First-principles data

Compound & Space group & Case & Theory & Result \\
\hline
RuO$_{2}$ & Pnnm & in the RuN$_{2}$ lattice & HSE06 hybrid DFT & density of states within about 0.4 eV of the Fermi energy 0.378 states/eV per atom; largest normal-mode wavenumber at the simulation cell's Brillouin-zone center 846.9 cm⁻¹ \\
bcc Cr & - & - & vdW-DF3-opt2 & density of states within about 0.4 eV of the Fermi energy 0.748 states/eV per atom \\